With DFT-PBEsol, we obtain for diffusion of the pair of substitutional Mn and a vacancy on Al sites along the Σ5 (310)[001] symmetric tilt grain boundary in L12 Al3Sc (remark: not checked against measurements) a ΔE_seg (reference: same defect in bulk Al3Sc, negative = segregation favored) of -2.42 eV.